Calculated properties

When the reaction Mo(PhEt)2 → Mo(PhEt)* + PhEt (Mo(PhEt)2 = bis(ethylbenzene)molybdenum) on pristine amorphous HfO2 (10 Pa gas pressure, 1.19 nm² cell) is calculated with transition-state theory on ωB97M-V//r2SCAN+rVV10 (remark: r2SCAN+rVV10 missed its lab check on sticking probabilities; a higher saddle may lie on the way; a lower path may exist; an unconfirmed saddle; an upper limit; crowded by its periodic images; its electronic state is in doubt; one patch of a glass that a learned potential made), the log10 of the net rate per site in s⁻¹, ignoring competing reactions (150 °C) is -11.0, the log10 of the net rate per site in s⁻¹, ignoring competing reactions (250 °C) is -6.6, the log10 of the net rate per site in s⁻¹, ignoring competing reactions (350 °C) is -5.2 and the log10 of the net rate per site in s⁻¹, ignoring competing reactions (450 °C) is -4.7.